The nitrogen vacancy paired with boron incorporated on the gallium sublattice (VN–BGa) in wurtzite gallium nitride [P63mc, #186] (total magnetization (μB): 0 for q = +3, 1 for q = +2) was studied in DFT (r2SCAN) (remark: one charge is never the lowest (negative U); such values missed their lab check), where its emission bandwidth at 0 K for electron capture by a center of charge +3 equals 0.40 eV. Gold incorporated on the aluminum sublattice (AuAl) in wurtzite aluminum nitride [P63mc, #186] (total magnetization (μB): 2 for q = 0, 1 for q = -1) was studied in HISS (remark: such values missed their lab check), where its emission bandwidth at 0 K for electron capture by a center of charge 0 equals 0.43 eV and its full width at half maximum of the emission band at 0 K for hole capture at charge -1 equals 0.42 eV.